Calculated properties

crystal; system; method; remark; result
the aqueous cleavage of the Ge-Ge bond of Ge(GeH3)3-GeH3 (a cluster model of germanium) by HF2⁻ with NH4⁺; 3 further explicit waters, etchant at 1 mol/L, its parts already together, direct path with no adduct; ωB97M-V/SMD//B3LYP-D4; "this method missed its lab check; ωB97M-V's barriers for Ge and SiGe are far above those from measured etch rates"; "Gibbs free energy barrier at 25 °C (largest rise from the reactants or any preceding minimum) 167.1 kJ mol⁻¹; log10 of the reaction rate per bond in 1/s from the Eyring equation at 25 °C with the preassociated etchant complex at 1 M -16.5"
solution-phase oxidation by HO₂⁻ of the Ge–Si linkage in Ge(SiH₃)(OH)₂–SiH₃ (a cluster mimicking SiGe, with water as solvent); 1 further explicit water, etchant at 1 mol/L, a second alternative to the lowest path found, multistep oxidation; ωB97M-V/SMD//B3LYP-D4; "this method missed its lab check; rough, as a constrained structure stands in for a saddle; with so few waters the barrier may be far off; ωB97M-V's barriers for Ge and SiGe are far above those from measured etch rates"; Gibbs free energy barrier at 25 °C (largest rise from the reactants or any preceding minimum) 38.1 kJ mol⁻¹
rupture of the Si–N linkage of Si(OH)F₂-NHSiH₃, a molecular model of silicon nitride, by HF together with HCl in aqueous medium; explicit solvation by 3 extra waters, 1 molar etchant in preassociated form, associative channel; ωB97M-V/SMD//B3LYP-D4; "this method missed its lab check; ωB97M-V's Si-N barriers are far below those from measured etch rates"; "Gibbs free energy barrier at 25 °C (largest rise from the reactants or any preceding minimum) 39.6 kJ mol⁻¹; log10 of the reaction rate per bond in 1/s from the Eyring equation at 25 °C with the preassociated etchant complex at 1 M 5.9"
Si-Si bond of SiH(OH)-Si on an edge of an H-terminated ten-atom silicon cluster (a (100) surface model), oxidized by H₂O₂ in the presence of HCl in water; extra explicit H2O: 3, etchant: 1 M and preassociated, oxidation: multistep; LC-ωPBE-D3(BJ)/SMD//B3LYP-D4; this method missed its lab check; "Gibbs free energy barrier at 25 °C (largest rise from the reactants or any preceding minimum) 113.7 kJ mol⁻¹; log10 of the reaction rate per bond in 1/s from the Eyring equation at 25 °C with the preassociated etchant complex at 1 M -7.1"
Mo–N bond scission in MoO₂(OH)-NHMoO₂OH (oxidized Mo nitride surface cluster) by aqueous HF in the presence of H₃O⁺; 3 extra explicit H2O, [preassociated etchant] = 1 M, via initial coordination of the entering group to the metal; ωB97M-V/SMD//B3LYP-D4; "this method missed its lab check; the metal has fewer neighbors than in many solids, so may react far more easily than its film; the metal may hold too few waters; ωB97M-V's barriers on metals are below measured ones; forms with a further bridge, which can be much lower, were left out"; "Gibbs free energy barrier at 25 °C (largest rise from the reactants or any preceding minimum) 35.6 kJ mol⁻¹; log10 of the reaction rate per bond in 1/s from the Eyring equation at 25 °C with the preassociated etchant complex at 1 M 6.6"
Mo-O hydrolysis step in acidic wet etching of MoO₃ (modeled by the MoO₂(OH)-OMoO₂OH cluster) with aqueous H₃O⁺; extra explicit H2O: 4, etchant: 1 mol/L, reaction type: hydrolysis; r2SCAN-D4/SMD//B3LYP-D4; "this method missed its lab check; the metal has fewer neighbors than in many solids, so may react far more easily than its film; the metal may hold too few waters; ωB97M-V's barriers on metals are below measured ones; forms with a further bridge, which can be much lower, were left out"; "Gibbs free energy barrier at 25 °C (largest rise from the reactants or any preceding minimum) 48.4 kJ mol⁻¹; log₁₀(k_TST/s⁻¹) per bond (25 °C, [etchant] = 1 M) 4.3"
F⁻-induced Si–O bond scission in the SiO₂ model cluster SiF₃-OSiH₃ in water; associative pathway, 3 additional explicit waters, etchant concentration 1 mol/L; LC-ωPBE-D3(BJ)/SMD//B3LYP-D4; this method missed its lab check; "Gibbs free energy barrier at 25 °C (largest rise from the reactants or any preceding minimum) 34.5 kJ mol⁻¹; log₁₀(k_TST/s⁻¹) per bond (25 °C, [etchant] = 1 M) 6.8"
aqueous Ge(SiH₃)₂(OH)-SiH₃ + HF + H₃O⁺ reaction (Ge–Si cleavage, SiGe cluster model); 3 further explicit waters, etchant at 1 mol/L, its parts already together, an alternative to the lowest path found, dissociative path; PBE0-D3(BJ)/SMD//B3LYP-D4; "this method missed its lab check; rough, as a constrained structure stands in for a saddle; ωB97M-V's barriers for Ge and SiGe are far above those from measured etch rates"; Gibbs free energy barrier at 25 °C (largest rise from the reactants or any preceding minimum) 173.7 kJ mol⁻¹
oxidation of the Si-Si bond in the silicon cluster model SiH(SiH₃)(OH)-SiH₃ by H₂SO₅ in aqueous solution; extra explicit H2O: 3, etchant: 1 M and preassociated, oxidation: multistep; r2SCAN-D4/SMD//B3LYP-D4; this method missed its lab check; "Gibbs free energy barrier at 25 °C (largest rise from the reactants or any preceding minimum) 58.2 kJ mol⁻¹; log10 of the reaction rate per bond in 1/s from the Eyring equation at 25 °C with the preassociated etchant complex at 1 M 2.6"
aqueous reaction of HF with Si(NH₂)₃–NH₂ (a molecular model of silicon nitride) to cleave the Si–N linkage; 1 extra explicit H2O, etchant concentration 1 mol/L, stepwise via adduct; ωB97M-V/SMD//B3LYP-D4; "this method missed its lab check; ωB97M-V's Si-N barriers are far below those from measured etch rates"; "Gibbs free energy barrier at 25 °C (largest rise from the reactants or any preceding minimum) 15.5 kJ mol⁻¹; log₁₀(k_TST/s⁻¹) per bond (25 °C, [etchant] = 1 M) 10.1"
the aqueous cleavage of the Si-N bond of Si(OSiH3)(NH2)2-NHSiH3 (a cluster model of silicon oxynitride) by two HF; 3 further explicit waters, etchant at 1 mol/L, its parts already together, an alternative to the lowest path found, associative path; r2SCAN-D4/SMD//B3LYP-D4; "this method missed its lab check; ωB97M-V's Si-N barriers are far below those from measured etch rates"; Gibbs free energy barrier at 25 °C (largest rise from the reactants or any preceding minimum) 50.3 kJ mol⁻¹
cleavage of the Si–O bond in the Ga silicate model cluster Si(OH)₃-OGa(OH)₂(H₂O) by aqueous H₃PO₄; associative pathway, 3 additional explicit waters, etchant concentration 1 mol/L; LC-ωPBE-D3(BJ)/SMD//B3LYP-D4; "this method missed its lab check; the metal has fewer neighbors than in many solids, so may react far more easily than its film; the metal may hold too few waters; forms with a further bridge, which can be much lower, were left out"; "Gibbs free energy barrier at 25 °C (largest rise from the reactants or any preceding minimum) 61.8 kJ mol⁻¹; log₁₀(k_TST/s⁻¹) per bond (25 °C, [etchant] = 1 M) 2.0"